Computed values

## zinc-blende CdS (F-43m, no. 216), point defect F_i
r²SCAN results
distance from the F atom to its nearest neighbour, S (charge +1): 1.70 Å